First-principles data

## Lu-doped tetragonal (P42/nmc) HfO₂ with Lu on 12.5% of cation sites and compensating vacancies on 3.12% of O sites, stress-free, Hf₂₈Lu₄O₆₂ SQS supercell, one configuration
DFT (r2SCAN) results
remark: not checked against measurements; the tetragonal cell is distorted, and is tetragonal only on average
shortest edge length of the pseudo-cubic unit cell: 5.117 Å
pseudocubic lattice parameter bpc, with apc ≤ bpc ≤ cpc: 5.125 Å
max(apc, bpc, cpc): 5.130 Å